PET-OMat-S (machine-learned potential) predicts that a neutral Se vacancy (V_Se) (site 6 of 7) in GeGa4Se7 (space group Pc, #7) (48-atom cell, μ_i = μ_i(pure element)) has a formation energy of 1.76 eV.
PBEsol predicts that FeCo2Ge (space group Fm-3m, #225) has a cell parameter a of 5.646 angstrom, a crystallographic density D_x of 9.091 g/cc, a mean nearest-neighbour (NN) spacing of 2.445 angstrom and an average distance between Ge and its 8 nearest neighbours of 2.445 angstrom. Measurements on it find a = 5.743 Å.
PBEsol predicts that the (10-10) facet of Y3Au5 (space group P-62m, #189) (film 12.6 angstroms in thickness) has a surface formation energy of 1.36 J/m2.
PET-OMat-S (machine-learned potential) predicts that YUBi2 (space group P4/mmm, #123) has an arithmetic mean of the Voigt and Reuss shear moduli of 23.88 GPa, a Young's modulus (Voigt–Reuss–Hill average) of 62.56 GPa, an energy of mixing ΔE_mix (reference states: UBi and YBi, both in space group Fm-3m) of 14.52 meV atom⁻¹ and a Poisson's ratio (Voigt–Reuss–Hill average) of 0.310.
LDA gives a vanadium-for-Zr substitution in K2Li2ZrTe4 (space group C222, #21) (site fraction 1/4) a total spin magnetic moment of the cell of 1 μB and a largest single-site spin moment (m_max) of 1.110 μB.
BEEF-vdW predicts that the (110) facet of LuAg4 (space group I4/m, #87) (film 9.4 angstroms in thickness) has a work function of 4.41 eV.
PBEsol predicts that RuGeSi (space group P4/nmm, #129) has a density of states within about 0.2 eV of the Fermi energy of 0.275 states/eV per atom.
PBEsol predicts that the (010) facet of BiSb3Se6 (space group P21/m, #11) (film 8.0 angstroms in thickness) has a surface formation energy of 0.27 J/m2.
HSE06 gives Ag substituting for Hg in HgZn3S4 (space group P-43m) (1 in 4) a calculated widest gap in the density of states around E_F of 2.305 eV and a calculated highest occupied to lowest unoccupied eigenvalue gap of 0.000 eV.
LMBJ predicts that CaTiF5 (space group C2/c, #15) has a largest single-site spin moment (m_max) of 0.922 μB.
HSEsol gives the (100) facet of VPd7 (space group I4/mmm, #139) (film 3.9 angstroms in thickness) (remark: doubtful: it includes the strain energy of another functional's geometry) a surface formation energy of 1.75 J/m2.
r²SCAN+D4 gives β-HgS (space group F-43m, #216) a calculated highest occupied to lowest unoccupied eigenvalue gap of 0.000 eV.
PBEsol gives Nb2IrCo3 (space group P63/mmc, #194) an elastic stiffness coefficient c33 of 428.2 GPa, an elastic stiffness coefficient c44 of 69.93 GPa, a Poisson's ratio (Voigt–Reuss–Hill average) of 0.337, a polycrystalline longitudinal elastic wave velocity v_l of 5.895 km/s, a polycrystalline transverse sound velocity of 2.923 km/s and a Debye temperature from elastic wave velocities of 414.6 K.
HSE06 predicts that Sb substituting for Sn in Pb4SnS4Se (space group C2) (1 in 5) (remark: doubtful: the cells may differ in a second way, such as a distortion that only some of them made, so their differences needn't come from the stated change) has a ΔE_sub of 0.91 eV.
HSE06 predicts that the (311) facet of alpha-CaF2 (film 11.5 angstroms in thickness) has a surface formation energy of 0.99 J/m2. Experimentally, CaF2 (fluorite, Fm-3m) has a surface energy of 0.45 J/m² (controlled cleavage).
mTASK predicts that the (311) facet of cubic CeO2 (film 9.8 angstroms in thickness) has an electron affinity χ of 2.54 eV. In the lab, CeO2 (Fm-3m) shows an electron affinity of 4 eV (from conduction band minimum versus vacuum).
HISS predicts that the (100) surface of Sr2MgZnBi4 (space group I-4m2) (4.5 Å film) has a calculated lowest direct band-gap energy E_dir of 1.004 eV.
HSE06 gives a neutral As antisite on the Ga site (As_Ga) (next to 2 As and 2 Sb) in Ga6PAs3Sb2 (space group C222, #21) (24-atom cell, μ_i = μ_i(pure element)) (remark: doubtful: it includes the strain energy of another functional's geometry) a formation energy of 2.02 eV.
M05-2X predicts that Mg2InCr3S8 (space group R-3m) (remark: not the ground state) has a calculated widest gap in the density of states around E_F of 4.554 eV, a calculated highest occupied to lowest unoccupied eigenvalue gap of 4.554 eV and a largest single-site spin moment (m_max) of 3.190 μB.
r2SCAN gives a slab cut parallel to the (110) plane of Mn2CoZn (roughly 8 Å in thickness, outermost Zn sites occupied by Ge) (remark: doubtful) a work function of 4.56 eV.
optPBE-vdW predicts that a slab cut parallel to the (101) plane of PdAuAl4 (~14 Å thick ({111} of the parent cubic lattice), outermost Al replaced by In) has a work function of 4.06 eV.
HSE03 gives the (100) facet of KCaAs (space group P4/nmm, #129) (film 12.7 angstroms in thickness) a calculated bandgap energy of 1.34 eV.
r2SCAN gives the (101) facet of Sr3Al2O6 (space group I4/mmm, #139) (film 11.0 angstroms in thickness) an electron affinity χ of 1.77 eV.
PBEsol gives the (110) facet of Ti2CrZn (space group P4/mmm, #123) (film 10.8 angstroms in thickness) a calculated bandgap energy of 0.00 eV.
r²SCAN+rVV10 gives a sheet of In3Ga3SSe5 a calculated widest gap in the density of states around E_F of 1.928 eV and a calculated highest occupied to lowest unoccupied eigenvalue gap of 1.928 eV.
EAM (force field) gives NiAl5 (space group P4/mmm) a mean atomic volume of 14.7 Å³ per atom.
PBEsol gives a (11-20) film of Mg4PtPdGe2 (about 9 Å thick) a work function of 4.14 eV.
HSE06 predicts that the (100) facet of Ca2HfO4 (space group Pbam, #55) (film 11.4 angstroms in thickness) has a surface formation energy of 1.47 J/m2.
HSE06 predicts that Co5RhNi5 (space group P1, #1) (remark: doubtful) has a net magnetic moment μ of 1.34 μB/atom.
PET-OMAD-S (machine-learned potential) gives the (100) facet of CuSn2 (space group Pnma, #62) (film 8.0 angstroms in thickness) a surface formation energy of 0.64 J/m2.
r²SCAN+D3(BJ) gives HfSeTe (space group P1, #1) a cell parameter a of 3.865 angstrom, a lattice parameter b of 6.567 angstrom and a c-axis length of 16.84 angstrom.
HLE17 predicts that MnRhPtAl (space group F-43m, #216) has a net magnetic moment μ of 1.22 μB/atom.